SnMg$_2$GeP$_4$ (I-4, #82) | DFT-HSE06 (remark: doubtful: it includes the strain energy of another functional's geometry) | formation energy referenced to the I-42d phases of MgGeP$_2$ and MgSnP$_2$ 4.226 meV/atom